Calculated properties

Cu2 Ga1 In1 Se4 [I$\bar{4}$] by DFT-PBEsol => cell parameter a 5.662 Å, c 11.36 Å, crystallographic density D$_{x}$ 5.724 g/cm^3, avg. NN distance r$_{NN}$ 2.420 Å, smallest first-neighbour distance of gallium 2.444 Å, longest Ga bond length in the first coordination shell 2.444 Å
rutile-type cobalt(II) fluoride, -4.5% biaxial strain in the (001) plane by DFT-PBEsol => net spin moment 0.00 μB/atom
Ga1 In1 Sb2 [P3m1], +2% uniaxial strain along [1-100], other dimensions held by PET-MAD-S 1.6+D3(BJ) (machine-learned potential) => elastic strain energy 3.087 meV/atom, uniaxial stress σ (positive in tension) 1.566 GPa
TiIrSi [Pnma], +1.2% uniaxial strain along [010] by DFT-PBEsol => DOS within ~0.4 eV of E$_{F}$ 0.643 states/eV per atom, elastic strain energy 1.458 meV/atom, uniaxial stress σ (positive in tension) 2.831 GPa